Simulation summary

According to vdW-DF2, WCl5 adsorbed on bare Ru(0001) (coverage 0.99 per nm², reacted: split into WCl3 (on Ru) and 2 × Cl (on Ru), 2 W-Cl bonds opened) (remark: the same calculation in r2SCAN+rVV10 missed its lab check; other products may be lower) has a reactive adsorption energy from the gas (negative if exothermic) of -3.91 eV.
According to PBEsol on r²SCAN geometries, slip by 1/6[11-2] on (111) in CuAu in P4/mmm (remark: not checked against measurements) has a fault energy after the whole slip (relaxed only along the normal) of 222 mJ/m².
According to r2SCAN meta-GGA, a Cu atom occupying a Ta lattice site in theta-tantalum mononitride in P-6m2 (remark: not checked against measurements) has a relaxation volume of -1.6 Å³, a slope of the formation energy with tensile biaxial strain in the (001) plane of -46 meV/% and a slope of the formation energy with tensile strain under uniaxial stress along [100] of -16 meV/%.
At the ωB97M-V//ωB97X-D3(BJ) level, the gas-phase dissociative ionization e⁻ + TiH2F2 → TiH2F + F⁺ + 2 e⁻ (remark: not checked against measurements; an electronic state is unsure) shows a thermochemical threshold energy at 0 K of 23.41 eV.
According to DD-PBE0 + transition-state theory with r²SCAN prefactors, amorphous gallium zinc oxide (Ga:Zn = 1:1 in atomic ratio) with interstitial hydrogen (model 5 (162 atoms/cell)) (remark: a learned potential made the glass; the activation energy is too high, to judge by measurements) has an activation energy of the defect's diffusivity (charge +1, 100 to 400 °C) of 1.00 eV and a log10 of the diffusivity's Arrhenius prefactor in cm²/s (charge +1, 100 to 400 °C) of -2.2.
At the ωB97X-D3(BJ) level, gaseous Hf(NMe2)2(OH)2⁺ (doublet, cation of: bis(dimethylamido)dihydroxohafnium) shows a Hirshfeld charge on the Hf atom of 0.90 e, a least positive Hirshfeld charge on one dimethylamido ligand of 0.06 e, a most positive Hirshfeld charge on one dimethylamido ligand of 0.38 e, a Hirshfeld charge on each hydroxo ligand of -0.17 e, a Hirshfeld spin population on the Hf atom of -0.04 and a lowest Hirshfeld spin population on one dimethylamido ligand of 0.21.
At the r²SCAN+rVV10 level, the reaction BH3(g) → BH2* + H* (dissociative adsorption) at neighbouring atoms of two dimers in one row (bare Ge and bare Ge) on clean Ge(001)-2×1 (2.56 nm² cell) shows a length of the new B-Ge bond in the product of 1.98 Å and a length of the new H-Ge bond in the product of 1.54 Å.
At the r²SCAN molecular dynamics level, one impact of a neutral 25 eV O atom on pristine Cu(111) (at normal incidence, aiming point 0.1 Å from the highest Cu atom, line of incidence 0.10 Å from surface Cu and 1.36 Å from Cu at a depth of 2.1 Å, substrate at 0 K, depths relative to the highest substrate atom, positive into the substrate) (remark: one trajectory, not a mean) shows a depth of the projectile (at 0.5 fs) of -2.91 Å, a depth of the projectile (at 4.1 fs) of -2.28 Å, a depth of the projectile (at 7.6 fs) of -1.65 Å, a depth of the projectile (at 12.2 fs) of -1.01 Å, a depth of the projectile (at 13.5 fs) of -1.04 Å and a depth of the projectile (at 19.1 fs) of -1.63 Å.
According to PW6B95-D3(BJ)//ωB97X-D3(BJ), the gas-phase protolysis Rh(acac)3 + HCl → Rh(acac)2Cl + Hacac (Hacac: acetylacetone (enol), acac: acetylacetonate) (remark: the same calculation in ωB97M-V missed its lab check on transition metals' reaction enthalpies) has a reaction enthalpy at 298 K of 70.4 kJ/mol.
At the RPBE//rev-vdW-DF2 level, Si(CH3)3(N(C(CH3)(NCH3))(CH3)) adsorbed on Co(0001) (remark: the same calculation in rev-vdW-DF2 missed its lab check) shows an adsorption energy (negative if bound) of 1.11 eV and a formation energy (against CH4(g), NH3(g), SiH4(g) and H2(g)) of 7.52 eV.
At the r²SCAN+rVV10//rev-vdW-DF2 level, the reaction CCHC* → CHC* + C* on Rh(111) precovered with 4.0 CO per nm² (1.01 nm² cell) (remark: the same calculation in rev-vdW-DF2 missed its lab check on clean surfaces' barriers; the slab's lower magnetic state isn't used) shows an activation barrier from the adsorbed reactant of 1.25 eV, a reverse activation barrier from the separately adsorbed products of 1.21 eV and an energy of the transition state less that on the clean surface, both relative to the gas of 0.20 eV.
According to DD-PBE0, O vacancy in amorphous In–Ga–O with a cation ratio In:Ga of 1:2 (180-atom supercell, sample 8, E_F at the CBM, referenced to ½O2) (remark: a learned potential made the glass; not checked against measurements; corrected for the glass's own relaxation) has a formation energy at the most stable site (charge +2) of 2.95 eV.